a search for surface states (r2SCAN) predicts that Ga2Si2O7 (space group C2/c) (remark: may differ on a face or cut of like energy) has a calculated portion of the bandgap spanned by surface states of 0.63 eV, a calculated band gap narrowing due to occupied surface states of 0.08 eV and a calculated extension of empty surface states into the gap from the conduction band edge of 0.55 eV.